Cs2NaScF6 in Fm-3m by rSCAN (remark: doubtful: it includes the strain energy of another functional's geometry) -> formation energy per atom -3.56 eV per atom
HfPtSe2Te2 in Pm, ultrathin sheet, N = 2 layers by optB88-vdW -> electronic DOS in a window of about ±0.2 eV centered on the Fermi energy 0.213 states/eV per atom